Q: What does DFT-HSE06 give for the W_In-V_Ga complex in InGaZnO₄ (IGZO) (P2/m, monoclinic) (Ga and Zn ordered in rows, charge +1, spin 1/2, on the In site with 6 O at a mean 2.19 Å, about C1 symmetry, nucleus: W with 7 O at 1.79 to 2.41 Å, part of the defect, 4.52 Å from the atom with the most spin) (remark: transition-metal guests' couplings missed their lab check; not fully relaxed; the PAW potential made test molecules' isotropic parts too large; the isotropic part lacks core polarization; in a test radical the isotropic part was over 25% off the all-electron value)?
A: The ¹⁸³W A-tensor principal component with the smallest absolute value is -0.01 MHz, the ¹⁸³W A-tensor principal component with the second-largest absolute value is -0.05 MHz and the ¹⁸³W hyperfine coupling A_zz (principal component with the largest absolute value) is -0.13 MHz.